crystal, case, functional, result
gaseous GaCl2(NSi2H6), name: dichloro(disilylamido)gallium, ωB97X-D3(BJ), Ga-Cl distance (center to ligand) 2.122 Å; Ga-N distance 1.810 Å; Cl-Ga-Cl angle 119 degrees; smallest Cl-Ga-N angle 117 degrees; largest Cl-Ga-N angle 124 degrees
gaseous GaCl(OH)⁻, "singlet, anion of: chloro(hydroxo)gallium", ωB97X-D3(BJ), Ga-Cl distance 2.447 Å; Ga-O distance 1.880 Å; Cl-Ga-O angle 93 degrees
gaseous GaCl(OMe), name: chloro(methoxo)gallium, ωB97X-D3(BJ), Ga-Cl distance 2.158 Å; Ga-O distance 1.789 Å; Cl-Ga-O angle 114 degrees
gaseous GaCl3(NCMe), NCMe: acetonitrile, PBE0-D3(BJ), Ga-Cl distance (centre to ligand) 2.140 Å; Ga-N distance (centre to ligand) 2.064 Å; intrinsic atomic orbital charge on the central Ga 0.79 e; Bader charge on the central Ga 1.70 e
gaseous GaCl2(hmds), hmds: bis(trimethylsilyl)amido, PBE0-D3(BJ), Ga-Cl distance (centre to ligand) 2.127 Å; Ga-N distance (centre to ligand) 1.810 Å; intrinsic atomic orbital charge on the central Ga 0.88 e; Bader charge on the central Ga 1.65 e
ligand-exchange pathway from GaF3 + Al(CH3)2Cl to GaClF2 + Al(CH3)2F in the gas phase, -, ωB97X-D3(BJ), Ga-Cl distance (new bond in the first product) 2.09 Å; Ga-Cl Mayer bond order (new bond in the first product) 1.22; Hirshfeld charge on the Ga in the first product 0.72 e; Al-F distance (new bond in the second product) 1.67 Å; Al-F Mayer bond order (new bond in the second product) 1.06; Hirshfeld charge on the Al in the second product 0.65 e
gaseous GaCl(NMe2)⁺, "singlet, cation of: chloro(dimethylamido)gallium", ωB97X-D3(BJ), Ga-Cl distance 2.029 Å; Ga-N distance 1.739 Å; Cl-Ga-N angle 180 degrees
gaseous [GaCl2(OH)]2, -, PBE0-D3(BJ), Ga-Cl distance (centre to ligand) 2.117 Å; Ga-O distance (centre to ligand) 1.922 Å; intrinsic atomic orbital charge on the central Ga 0.97 e; Bader charge on the central Ga 1.79 e; distance between the two central atoms 2.899 Å